First-principles data

According to r2SCAN-D4//rev-vdW-DF2, gaseous Hf2(thd)2(OiPr)6 in the saturated vapor over solid Hf2(thd)2(OiPr)6 (molecular crystal, space group P-1, 1 formula unit per primitive cell, an ordered model of a disordered crystal) (remark: the same calculation in rev-vdW-DF2 missed its lab check on differences between like compounds; melting and decomposition are ignored; this method overstates metal-organics' vapor pressures, on average over tenfold; a very soft mode may overstate the entropy and pressure) has a mole fraction (at the temperature where the vapor pressure is 1 Torr) of 0.96.
At the r2SCAN-D4//rev-vdW-DF2 level, gaseous Mg2(thd)2(dmamp)2 in the saturated vapor over solid Mg2(thd)2(dmamp)2 (molecular crystal, space group P-1, 1 formula unit per primitive cell) (remark: the same calculation in rev-vdW-DF2 missed its lab check on differences between like compounds; melting and decomposition are ignored; this method overstates metal-organics' vapor pressures, on average over tenfold; a very soft mode may overstate the entropy and pressure) shows a mole fraction (at the temperature where the vapor pressure is 1 Torr) of 1.
According to PBE0-D4//rev-vdW-DF2, gaseous Ti2(thd)2(OiPr)6 in the saturated vapor over solid Ti2(thd)2(OiPr)6 (molecular crystal, space group P-1, 1 formula unit per primitive cell, hypothetical packing copied from the Hf analogue, an ordered model of a disordered crystal) (remark: the same calculation in rev-vdW-DF2 missed its lab check on differences between like compounds; melting and decomposition are ignored; this method overstates metal-organics' vapor pressures, on average over tenfold; a very soft mode may overstate the entropy and pressure) has a mole fraction (at the temperature where the vapor pressure is 1 Torr) of 1e-05.
At the rev-vdW-DF2 level, gaseous InC13H27O2 in the saturated vapor over solid In2(C5H9O2)2(C4H9)4 (C5H9O2 has SMILES [O-]CC1CCCO1, C4H9 has SMILES [CH2-]C(C)C) (molecular crystal, space group P-1, 1 formula unit per primitive cell, hypothetical packing copied from the Al analogue) (remark: this method missed its lab check on differences between like compounds; melting and decomposition are ignored; this method overstates metal-organics' vapor pressures, on average over tenfold; this functional's sublimation energies depend on the pseudopotentials) shows a mole fraction (at the temperature where the vapor pressure is 1 Torr) of 0.027.
At the rev-vdW-DF2 level, gaseous GaC9H23N2 in the saturated vapor over solid Ga2(tBu)4(CH5N2)2 (CH5N2 has SMILES C[N-]N) (molecular crystal, space group P21/c, 2 formula units per primitive cell, hypothetical packing copied from the Al analogue, an ordered model of a disordered crystal) (remark: this method missed its lab check on differences between like compounds; melting and decomposition are ignored; this method overstates metal-organics' vapor pressures, on average over tenfold; this functional's sublimation energies depend on the pseudopotentials) shows a mole fraction (at the temperature where the vapor pressure is 1 Torr) of 0.042.
At the rev-vdW-DF2 level, gaseous Cu4(C3H9O3P)4(O2CCF3)4 in the saturated vapor over solid Cu4(C3H9O3P)4(O2CCF3)4 (C3H9O3P has SMILES COP(OC)OC) (molecular crystal, space group P-1, 2 formula units per primitive cell, an ordered model of a disordered crystal) (remark: this method missed its lab check on differences between like compounds; melting and decomposition are ignored; this method overstates metal-organics' vapor pressures, on average over tenfold; this functional's sublimation energies depend on the pseudopotentials) shows a mole fraction (at the temperature where the vapor pressure is 1 Torr) of 5.5e-05.
At the r2SCAN+rVV10//rev-vdW-DF2 level, gaseous La2(C4H14NSi2)6 in the saturated vapor over solid La2(C4H14NSi2)6 (C4H14NSi2 has SMILES C[SiH](C)[N-][SiH](C)C) (molecular crystal, space group P-1, 2 formula units per primitive cell) (remark: the same calculation in rev-vdW-DF2 missed its lab check on differences between like compounds; melting and decomposition are ignored) shows a mole fraction (at the temperature where the vapor pressure is 1 Torr) of 1.6e-05.
According to rev-vdW-DF2, gaseous BeCl2 in the saturated vapor over solid BeCl2 (framework structure, space group I41/acd, 16 formula units per primitive cell) (remark: this method missed its lab check on differences between like compounds; melting and decomposition are ignored; this functional's sublimation energies depend on the pseudopotentials) has a mole fraction (at the temperature where the vapor pressure is 1 Torr) of 0.87.
According to r2SCAN+rVV10//rev-vdW-DF2, gaseous MoC4F6O4 in the saturated vapor over solid Mo2(O2CCF3)4 (molecular crystal, space group P-1, 1 formula unit per primitive cell) (remark: the same calculation in rev-vdW-DF2 missed its lab check on differences between like compounds; melting and decomposition are ignored; a very soft mode may overstate the entropy and pressure) has a mole fraction (at the temperature where the vapor pressure is 1 Torr) of 1.7e-21.
At the rev-vdW-DF2 level, gaseous Fe2(StBu)2(NO)4 in the saturated vapor over solid Fe2(StBu)2(NO)4 (molecular crystal, space group C2/m, 1 formula unit per primitive cell) (remark: this method missed its lab check on differences between like compounds; melting and decomposition are ignored; this method overstates metal-organics' vapor pressures, on average over tenfold; this functional's sublimation energies depend on the pseudopotentials) shows a mole fraction (at the temperature where the vapor pressure is 1 Torr) of 1.
According to r2SCAN-D4//rev-vdW-DF2, gaseous InC4H12Sb in the saturated vapor over solid In3(C2H6Sb)3(Me)6 (C2H6Sb has SMILES [CH3][Sb-][CH3]) (molecular crystal, space group P21/c, 4 formula units per primitive cell) (remark: the same calculation in rev-vdW-DF2 missed its lab check on differences between like compounds; melting and decomposition are ignored; this method overstates metal-organics' vapor pressures, on average over tenfold; a very soft mode may overstate the entropy and pressure) has a mole fraction (at the temperature where the vapor pressure is 1 Torr) of 0.00012.
At the PBE0-D4//rev-vdW-DF2 level, gaseous YbC10H12N in the saturated vapor over solid Yb2(C5H5)4(NH2)2 (molecular crystal, space group I222) (remark: the same calculation in rev-vdW-DF2 missed its lab check on differences between like compounds; melting and decomposition are ignored; this method overstates metal-organics' vapor pressures, on average over tenfold) shows a mole fraction (at the temperature where the vapor pressure is 1 Torr) of 9.4e-08.
According to PBE0-D4//rev-vdW-DF2, gaseous GaC8ClH19N in the saturated vapor over solid Ga2(NEt2)2(tBu)2Cl2 (molecular crystal, space group P-1, 1 formula unit per primitive cell) (remark: the same calculation in rev-vdW-DF2 missed its lab check on differences between like compounds; melting and decomposition are ignored; this method overstates metal-organics' vapor pressures, on average over tenfold; a very soft mode may overstate the entropy and pressure) has a mole fraction (at the temperature where the vapor pressure is 1 Torr) of 1.8e-05.
According to PBE0-D4//rev-vdW-DF2, gaseous Dy(C5H5)2Cl in the saturated vapor over solid Dy(C5H5)2Cl (chain structure, space group P212121, 4 formula units per primitive cell) (remark: the same calculation in rev-vdW-DF2 missed its lab check on differences between like compounds; melting and decomposition are ignored; this method overstates metal-organics' vapor pressures, on average over tenfold; a very soft mode may overstate the entropy and pressure) has a mole fraction (at the temperature where the vapor pressure is 1 Torr) of 5.9e-06.
At the r2SCAN+rVV10//rev-vdW-DF2 level, gaseous Ti2(OiPr)6Cl2 in the saturated vapor over solid Ti2(OiPr)6Cl2 (molecular crystal, space group P43212, 4 formula units per primitive cell) (remark: the same calculation in rev-vdW-DF2 missed its lab check on differences between like compounds; melting and decomposition are ignored; a very soft mode may overstate the entropy and pressure) shows a mole fraction (at the temperature where the vapor pressure is 1 Torr) of 9.1e-05.
According to rev-vdW-DF2, gaseous In2(C5H10N)2(Me)4 in the saturated vapor over solid In2(C5H10N)2(Me)4 (C5H10N has SMILES [NH-]C1CCCC1) (molecular crystal, space group P21, hypothetical packing copied from the Al analogue) (remark: this method missed its lab check on differences between like compounds; melting and decomposition are ignored; this method overstates metal-organics' vapor pressures, on average over tenfold; the real compound may be bridged, and far less volatile; this functional's sublimation energies depend on the pseudopotentials) has a mole fraction (at the temperature where the vapor pressure is 1 Torr) of 1.
At the r2SCAN-D4//rev-vdW-DF2 level, gaseous Zn2Br4 in the saturated vapor over solid ZnBr2 (framework structure, space group I41/acd, 16 formula units per primitive cell) (remark: the same calculation in rev-vdW-DF2 missed its lab check on differences between like compounds; melting and decomposition are ignored) shows a mole fraction (at the temperature where the vapor pressure is 1 Torr) of 0.032.
According to PBE0-D4//rev-vdW-DF2, gaseous RhC22H38N4 in the saturated vapor over solid Rh2(C11H19N2)4 (C11H19N2 has SMILES CC(C)(C)c1cc(C(C)(C)C)[n-]n1) (molecular crystal, space group C2/c, 2 formula units per primitive cell) (remark: the same calculation in rev-vdW-DF2 missed its lab check on differences between like compounds; melting and decomposition are ignored; this method overstates metal-organics' vapor pressures, on average over tenfold) has a mole fraction (at the temperature where the vapor pressure is 1 Torr) of 2.6e-13.